Simulation summary

crystal; symmetry; case; theory; remark; result
a shorted capacitor of wurtzite Al0.67Sc0.33N (0001) between Ti-ended TiN(111) electrodes; -; 8 cation planes thick, ordered alloy with zigzag chains of the rarer cation, rock-salt TiN strained to fit the film, single domain, with Mg in place of all the outermost cations at its top interface, polarized away from the top interface; PBEsol on r²SCAN+rVV10 geometries; "the same calculation in HSE06 missed its lab check; the electrode is strained by up to 5.6%"; "E_C − E_F at the interface that the polarisation points away from 1.35 eV; electron barrier Φ_e at the interface with positive bound polarization charge 1.44 eV; hole barrier height for polarization directed away from the interface 1.49 eV; p-type Schottky barrier with polarisation pointing towards the interface 1.40 eV"
sublimation Ag2(C10H19N2)2(s) → Ag2(C10H19N2)2(g) (C10H19N2 has SMILES CC(C)(C)N=C1CCC(C)(C)[N-]1); -; molecular crystal, space group P21/c, 2 formula units per primitive cell; PBE0-D4//rev-vdW-DF2; the same calculation in rev-vdW-DF2 missed its lab check on differences between like compounds; solid-to-gas enthalpy change at 298 K 138.9 kJ/mol
diamond cubic Si; Fd-3m; Sb on Si's site next to interstitial C, net spin 0 μB at charge +1 and 1 μB at charge 0; DD-r²SCAN; -; "(+1/0) CTL above the VBM 0.59 eV; (+1/0) CTL below the CBM 0.56 eV"
the gas-phase dissociation NbCl5(SMe2)⁻ → NbCl4(SMe2)⁻ + Cl; -; -; ωB97M-V//ωB97X-D3(BJ); "not checked against measurements; far from the other functionals"; dissociation energy (T = 0 K) 3.40 eV
a shorted capacitor of polar (Pca21) Hf0.5Zr0.5O2 (001) between N-ended TiN(111) electrodes; -; 8 cation planes thick, ordered alloy, rock-salt TiN strained to fit the film, abrupt single-domain model, polarization counted from cubic fluorite, with 1/2 O removed for each outermost cation at its top interface, polarized away from the top interface; HSE06 band edges on the r²SCAN+rVV10 line-up; this method missed its lab check; "E_C − E_F at the interface that the polarisation points away from 2.87 eV; electron barrier Φ_e at the interface with positive bound polarization charge 4.74 eV; hole barrier height for polarization directed away from the interface 2.97 eV; p-type Schottky barrier with polarisation pointing towards the interface 1.10 eV"
wurtzite-structure ZnO with 25% of its cation sites occupied by Mn; -; stress-free, one quasi-random Zn36Mn12O48 cell; r2SCAN; "not checked against measurements; an electronic state is unsure"; "lattice parameter a 3.271 angstrom; c lattice parameter 5.255 angstrom"
Co(TMEDA)Cl2 + SiH(CH3)3 → CoH(TMEDA)Cl + SiCl(CH3)3 (ligand exchange, gas phase); -; tmeda: tetramethylethylenediamine; ωB97X-D3(BJ); -; "newly formed Si–Cl bond distance in product 2 2.08 angstrom; MBO of the newly formed Si–Cl bond in product 2 1.09; Si Hirshfeld charge (product 2) 0.39 e"
Zn_5 on Ru(0001) with 1 ML of H in fcc hollows; -; lowest flat-lying form; r²SCAN+rVV10; -; "shortest Zn-Zn internuclear distance in the cluster 2.54 angstrom; distance to the nearest surface H atom 2.02 angstrom; cluster net charge from Bader analysis 1.48 e; μ_spin(cluster), Hirshfeld 0.0 μB; adhesion energy relative to the free cluster frozen in its supported geometry (positive = bound) 5.41 eV"
In-Ga-Zn oxide (amorphous, 3:1:1 metal atomic ratio); -; "O atom (bonded to 1 In and 2 Ga; 2.47 Å from the defect) at an O vacancy holding one H (charge -1; as H on metal; the missing O was bonded to 2 In and 1 Ga; nearest metals In at 2.0 Å, Ga at 2.2 Å, In at 2.3 Å, In at 3.4 Å and Ga at 3.6 Å)"; HSE06 on r²SCAN geometries; "such values missed their lab check; a learned potential made the glass; metals trap two of the electrons, and in HSE06 such forms are almost never as stable as charge +1"; ¹⁷O quadrupolar coupling constant C_Q 4.14 MHz
ordered In0.25Al0.75P; P-43m; substitutional palladium on the indium site (Pd_{In}), an ordered alloy; HSE06; -; emission FWHM at room temperature for electron capture in charge state 0 0.26 eV
grain-boundary Ge in bcc W, S3 (112)[1-10] symmetric tilt boundary; -; substituting for W 1.4 Å from the boundary plane, one solute atom per 0.74 nm²; r2SCAN; this method missed its lab check; solute segregation energy, referenced to a substitutional site in bulk W (negative values favour segregation) -0.51 eV
ordered Ga0.75Al0.25P; P-43m; substitutional gold on the gallium site (Au_{Ga}), an ordered alloy, with the pure elements as reservoirs; r²SCAN with HSE06 band edges; not checked against measurements; "formation energy for E_F in the middle of the band gap 2.25 eV; equilibrium charge state for a mid-gap Fermi level -1 e"
amorphous oxide of Ga and Zn in the atomic ratio 1:5; -; "O atom (bonded to 4 Zn; 3.32 Å from the defect) at interstitial H (charge -1; as a hydroxyl; nearest metals Zn at 2.3 Å, Zn at 2.3 Å, Zn at 2.4 Å, Zn at 2.6 Å and Zn at 2.9 Å)"; HSE06 on r²SCAN geometries; "such values missed their lab check; a learned potential made the glass; it may ionize in a larger cell; metals trap two of the electrons, and in HSE06 such forms are almost never as stable as charge +1; includes a lasting rearrangement of the glass"; ¹⁷O quadrupolar coupling constant C_Q 1.81 MHz
amorphous In-Ga-Zn oxide (In:Ga:Zn = 5:1:6); -; "Zn atom (bonded to 4 O and 1 H; to 4 O without the defect; 2.16 Å from the defect) at interstitial H (charge -1; as H on metal; nearest metals Zn at 1.6 Å, Zn at 1.9 Å, In at 2.0 Å, Zn at 2.2 Å and In at 3.4 Å)"; r2SCAN; "not checked against measurements; a learned potential made the glass; usually not the lowest form at this charge; without the cell's charged background, about 0.2 eV higher per unit of positive charge; with the core hole its sign may differ"; "Zn 1s binding energy shift in the initial-state approximation, relative to the Zn mean in the pristine film -0.22 eV; change in the atom's initial-state Zn 1s binding energy on introducing the defect 0.09 eV"
Ir(hfac)(CO)2 adsorbed on Ir(211) precovered with 7.7 NH per nm²; -; 1.82 nm² cell, hfac: hexafluoroacetylacetonate; rev-vdW-DF2; "this method missed its lab check on clean surfaces; an adsorbed state may be short-lived; it may split as it lands"; chemisorption or physisorption energy (negative if bound) -1.62 eV
alpha-quartz germanium oxide; -; substitutional yttrium on the germanium site (Y_{Ge}), net spin 1 μB at charge 0 and 0 μB at charge -1; r2SCAN; "the same atoms are lower as another defect; one vibration describes it poorly; from an extrapolated curve; such barriers missed their lab check, and real ones can be far lower"; hole capture barrier E_b (classical, CCD, initial charge state q = -1) 0.11 eV
rock salt GaN with Mg on 12.5% of the cation sites and Ge on 12.5% of the cation sites; -; stress-free, one quasi-random Ga36Mg6Ge6N48 cell; r2SCAN; the same calculation in r2SCAN+rVV10 missed its lab check; relative energy with respect to the wurtzite phase 755.4 meV per formula unit
orthorhombic HfO2(100) slab supported on non-crystalline Al2O3; -; "O atom (bonded to 2 Al at 1.73 to 1.83 Å and 1 Hf at 2.15 Å; 0.6 Å into the amorphous Al2O3 from the interface) in a stack"; PBEsol ΔSCF on HSE06 geometries; "atoms' shifts narrowly missed their lab check; one small model of the interface"; "core-level shift (CLS) of O 1s from its mean binding energy at interior sites of the amorphous Al2O3 -0.67 eV; initial-state ΔBE(O 1s) vs. mean line in the a-Al2O3 interior -0.27 eV; ΔBE(O 1s) from final-state screening (vs. a-Al2O3 interior average) -0.40 eV"
SiH3(NiPr2) adsorbed on bare hexagonal La2O3(0001); -; coverage 0.83 per nm², intact; r²SCAN+rVV10; not checked against measurements; E_slab+ads − E_slab − E_ads,free -1.16 eV
Ni at the [001] Σ13 (510) symmetric tilt grain boundary in bcc Mo; -; substituting for Mo 1.3 Å from the boundary plane, one solute atom per 0.76 nm²; r2SCAN; this method missed its lab check; solute segregation energy, referenced to a substitutional site in bulk Mo (negative values favour segregation) -1.22 eV
bare θ-TaN(0001), ending in Ta; -; ordered monolayer of the thiol C8H18S (R-SH → RS* + ½ H2, R = octyl), 5.38 molecules per nm², 2 per cell; r²SCAN+rVV10 on rev-vdW-DF2 geometries; not checked against measurements; work function Φ of the uncoated substrate 5.24 eV
HfO2 (hafnium dioxide); Pca21; yttrium–aluminum complex (Y_{Hf}–Al_{Hf}), in its lowest form at each charge; DD-r²SCAN; not checked against measurements; "algebraically smallest eigenvalue of P_ij, the elastic dipole tensor, in the 0 charge state (positive if the crystal expands) 4.5 eV; second-largest principal component of the elastic dipole tensor for charge state 0 (positive if the defect expands the lattice) 11.5 eV; highest principal component of the elastic dipole tensor, P_max (charge state 0, positive for expansion of the host) 13.2 eV"
uncovered (111) face of copper; -; "C atom (bonded to 3 H and C; one of 3 alike) of intact adsorbed AsH2(tBu), coverage 1.14 per nm²"; r²SCAN ΔSCF on r²SCAN+rVV10 geometries; "its lab check passed, but had no case like this; the hole is probably overscreened in this small cell"; C 1s BE (vs. E_F, one-point calibration to experiment) 284.90 eV
β-silicon nitride; P63/m; substitutional osmium on the silicon site (Os_{Si}), charge -1, spin 1/2, about Cs symmetry, nucleus: Si with 4 N at 1.68 to 1.76 Å, 2.97 Å from the atom with the most spin, mean of 2 alike; r²SCAN on HSE06 geometries; -; Voronoi atomic spin population ρ 0.010 electrons
a-InGaZnO4:H_i; -; 168-atom sample no. 5, Fermi level at the conduction band minimum, against ½H2; DD-PBE0; "a learned potential made the glass; not checked against measurements"; formation energy at the most stable site in charge state -1 (hydride only at charge -1) 0.05 eV
Ta (tantalum metal); Im-3m; gallium atoms randomly occupying tantalum lattice sites, 3.0 per 100 lattice sites; PBEsol; -; electronic density of states at the Fermi energy, N(E_F) 1.2 states/(eV atom)
zinc-blende GaAs; F-43m; Na on Ga's site, charge -1, spin 1/2, about C3v symmetry, nucleus: As with 3 Ga at 2.44 Å and 1 Na at 2.68 Å, with the most spin; DD-PBE0 on HSE06 geometries; -; Voronoi atomic spin population ρ 0.456 electrons
PdSi (palladium monosilicide); Pnma; freestanding nanowire (growth direction [100], diameter 0.45 nm), 6 atoms per repeat, as Pd3Si3; PBEsol on rescaled r²SCAN geometries; partly reconstructed from the ideal cut; smeared DOS at E_F (Fermi level inside the gap) 0.0048 states/(eV atom)
amorphous oxide of In and Zn in the atomic ratio 2:1; -; "O atom (bonded to 2 In and 1 Zn; 3.63 Å from the defect) at interstitial H (charge -1; as a hydroxyl; nearest metals Zn at 2.5 Å, Zn at 2.7 Å, In at 2.7 Å, In at 3.0 Å and In at 3.0 Å)"; LAK on r²SCAN geometries; "such values missed their lab check; a learned potential made the glass; the structure isn't a minimum in HSE06; it may ionize in a larger cell; metals trap two of the electrons, and in HSE06 such forms are almost never as stable as charge +1; includes a lasting rearrangement of the glass"; ¹⁷O quadrupolar coupling constant C_Q 4.49 MHz
monoclinic zirconium oxide; -; carbon at an interstitial site (C_{i}), net spin 1 μB at charge -1 and 0 μB at charge -2, in a metastable form at charge -1; HISS; "one charge is never the lowest (negative U); such values missed their lab check"; emission FWHM at 0 K for electron capture in charge state -1 0.55 eV
WSi2; I4/mmm; interstitial Ir; RPBE on r²SCAN geometries; "not checked against measurements; may not be converged with the cell's size"; dissolution energy of Ir, referenced to bulk Ir 4.06 eV
V_O–NH complex near the o-Hf0.5Zr0.5O2(100)/a-Al2O3 interface; -; 0.0 Å into the amorphous Al2O3 from interface 1; r2SCAN; "one site in one model; shallow levels aren't counted; the passivant doesn't stay bonded at the defect; a more oxidized form may be more stable"; "most stable charge state for E_F at the valence band maximum of orthorhombic Hf0.5Zr0.5O2 4 e; stable charge state with the Fermi level at the CBM of orthorhombic Hf0.5Zr0.5O2 0.00 e"